Calculated properties

Formula & Space group & Case & Theory & Energy relative to the unstrained structure [meV per atom] & Shear stress τ [GPa] \\
\hline
LiCuSc2Se4 & I-42m & +1.8% shear strain between [100] and [001] & DFT-PBEsol & 0.270 & 0.196 \\
CdHg$_{2}$S$_{3}$TeZn & Amm2, orthorhombic & sheared by +4.5% between the [010] and [001] axes & DFT (r2SCAN) & 4.618 & 1.246 \\